Computed values

At the DFT-PBEsol level, ScGeTaO₆ (space group P4₂nm) shows an E_f of -2.74 eV/atom. According to DFT-r2SCAN, Li₂SrSnSe₄ (lithium strontium tin selenide) (space group I-42m) has an a of 7.034 angstrom, a lattice parameter c of 8.300 angstrom, a calculated density of 4.335 g/cm^3 and an average nearest-neighbor distance ⟨dNN⟩ of 2.635 angstrom.